DFT-r2SCAN gives SrAuCuSi2 [I-4m2] a density of states N(E) averaged over approximately E_F ± 0.2 eV of 0.297 states/eV per atom.